First-principles data

Within HSE06, Mg substituting for Hf neighboring Ti substituting for Hf (Mg_Hf–Ti_Hf) in ordered Hf0.5Zr0.5O2 in No. 7 (an ordered alloy) (remark: the host may rearrange around Mg_Hf–Ti_Hf(+2); the host may rearrange around Mg_Hf(+1); a lower state of Mg_Hf(+1) may be missing; the host may rearrange around Ti_Hf(+2)) is found to have a pairing energy (Fermi level at the host's own trapped hole's level, positive = bound) of 0.22 eV.